Calculated properties

Formula & Symmetry & System & Functional & Remark & Result \\
\hline
bare (0001) β-Si$_{3}$N$_{4}$ & - & C atom (in C5H5; bonded to H and 2 C, and to Si of the surface) of reacted MgCp2 (split into C5H5Mg (on N and Si) and C5H5 (on Si)), adsorbed at an areal density of 0.67/nm² & PBEsol ΔSCF on r²SCAN+rVV10 geometries & not checked against measurements; the surface is metastable, as it has a lower form; other products may be lower & ΔE$_{B}$(C 1s) relative to C bound to H, 2 C and Mg in the free Mg(C5H5)2 molecule -0.43 eV \\
polar orthorhombic (Pca21) ZrO2 with Sc on 6.25% of the cation sites and H on 3.12% of the anion sites & - & stress-free, one quasi-random Zr30Sc2O62H2 cell, single domain, axis 1 the long one and 3 along the polarization as counted from fluorite & r²SCAN+rVV10 & not checked against measurements & e33 -1.46 C/m2; e31 -1.52 C/m2; e32 -1.79 C/m2; e15 -0.24 C/m2; e24 0.64 C/m2 \\
VC & Fm$\bar{3}$m, no. 225 & migration of the O interstitial, resting state: O_C + kicked-out C & PBEsol + harmonic transition-state theory on rescaled r²SCAN geometries and vibrations & not checked against measurements; run without spin, though r2SCAN would give the crystal moments; a lower path may have been missed; most of the impurity would be trapped at vacancies, so a measured diffusivity would be lower & log10 of the diffusion coefficient in m²/s at 100 °C -58.6; log10 of the diffusion coefficient in m²/s at 400 °C -35.5; log10 of the diffusion coefficient in m²/s at 800 °C -24.7; activation energy for diffusion from the Arrhenius slope at 400 °C 3.85 eV; log10 of the diffusion pre-exponential factor D$_{0}$ (m²/s) at 400 °C -6.7 \\
amorphous Ga-Zn oxide (Ga:Zn = 2:1) & - & Ga atom (bonded to 4 O; 3.23 Å from the defect) at an O vacancy holding one H (charge +1; as H on metal; the missing O was bonded to 3 Ga; nearest metals Ga at 1.6 Å, Ga at 2.7 Å, Ga at 3.2 Å, Ga at 3.4 Å and Zn at 3.4 Å) & r2SCAN meta-GGA & such values missed their lab check; a learned potential made the glass & ⁷¹Ga quadrupolar coupling constant C_Q -30.5 MHz; electric-field-gradient (EFG) asymmetry η 0.35 \\
InAl3P4 & P-43m & Nb on In's site, an ordered alloy & HSE06 hybrid DFT & less sure for a partly filled d or f shell; a charge may not be stable; the host's gap may be too narrow & acceptor level (0/−) above E$_{v}$ 2.39 eV; acceptor level (0/−) below E$_{c}$ 0.01 eV \\
interstitial oxygen near the interface between amorphous HfO$_{2}$ and the underlying amorphous In$_{2}$O$_{3}$ & - & amorphous HfO$_{2}$ layer, 3.1 Å away from interface 1, bonded to 3 hafnium atom(s) when the charge is 0 and 3 when it is -2 & HSE06 hybrid DFT & one site in one model; includes a wider rearrangement of the stack; the defect moves or rebonds away from this site; not converged with the cell's size; its depth differs with its charge; this method missed its lab check & (0/-2) charge transition level above the VBM of amorphous In$_{2}$O$_{3}$ 1.50 eV; (0/-2) charge transition level below the CBM of amorphous In$_{2}$O$_{3}$ 0.54 eV; (0/-2) charge transition level above the VBM of amorphous HfO$_{2}$ 1.76 eV; (0/-2) charge transition level below the CBM of amorphous HfO$_{2}$ 3.79 eV \\
bare WC(0001), ending in W & - & ordered monolayer of the amine C8H19N (R-NH2 → RNH2*, R = octyl), 4.55 molecules per nm², 1 per cell & rev-vdW-DF2 & this kind of calculation missed its lab check; such tilts were far too large & inclination of the molecular tails to the surface normal 35 degrees \\
amorphous mixed oxide of indium, gallium and zinc in the atomic proportions 4:1:1 & - & In atom (with a share of the trapped electrons; neighbours O at 2.08, 2.15 and 2.16 Å; nearest metal Zn at 2.74 Å; 1.78 Å from the defect) at an O vacancy with one H 4.2 Å away (charge -1; as H on metal; the missing O was bonded to 1 In and 2 Ga; the metals nearest to the vacant site are Zn at 1.7 Å, In at 1.8 Å, In at 2.3 Å, In at 2.4 Å and Ga at 3.5 Å) & r2SCAN meta-GGA & not checked against measurements; a learned potential made the glass; metals trap two of the electrons, and in HSE06 such forms are almost never as stable as charge +1; without the cell's charged background, about 0.2 eV higher per unit of positive charge; with the core hole its sign may differ & In 1s BE shift (initial state only) vs. mean In BE of the defect-free film 0.66 eV; initial-state In 1s core-level binding energy shift relative to the same atom in the defect-free structure 0.27 eV \\
(101)-oriented alpha-cristobalite SiO$_{2}$ with 4.9 surface NH$_{2}$ sites per nm² & - & band of the symmetric N-H stretch of weakly hydrogen-bonded NH2 bonded to Hf and Si (one mode per cell) at the reacting site after the step N-H* + HfCl4 → N-HfCl3* + HCl, A$_{cell}$ = 1.6 nm² & rev-vdW-DF2 & such values missed their lab check in r2SCAN+rVV10; one of several forms of this termination; the product may have lower forms & band position (harmonic approximation) 3256 cm^-1 \\
germanium (100)-(2×1) surface with one OH group and one hydrogen atom per dimer and the groups lined up on one side of the row & - & band of the bend of OH bonded to Ge and Hf (the lower in wavenumber of 2 such; one mode per cell) at the reacting site after the step O-H* + HfCl4 → O-HfCl3* + HCl, A$_{cell}$ = 1.3 nm² & DFT (PBEsol) & not checked against measurements; the product may have lower forms & integrated IR absorption intensity per cell, polarised along the surface normal 1.2 km/mol \\
the transition state of the gas-phase protolysis In(CH3)3 + PH3 → In(CH3)2(PH2) + CH4 & - & singlet path & ωB97X-D3(BJ) & - & breaking In–C bond length 2.37 Å; MBO(In–C) for the breaking bond 0.57; breaking H–P bond length 1.76 Å; MBO(H–P) for the breaking bond 0.52; forming In–P bond length 2.72 Å; MBO of the forming In–P bond 0.40 \\
reaction Ti(N(CH3)2)2Cl2* → Ti(N(CH3)2)2Cl* + Cl* on Al-terminated γ-TiAl(110) precovered with 3.7 CH3CH(CH2)CH3 per nm² & - & lateral cell area: 1.37 nm² & harmonic transition-state theory on RPBE//rev-vdW-DF2 & the surface itself rearranges; may include the slab's own magnetism; the layer rearranges into a higher form than its reference, and a lower one may exist; may include a further rebuilding of the surface; getting through the layer probably has a higher barrier; may be too fast, as any rise to the separated fragments isn't counted & log10 γ (reaction probability per gas-phase collision with the surface, no blocking by the layer, 300 °C) -51.1 \\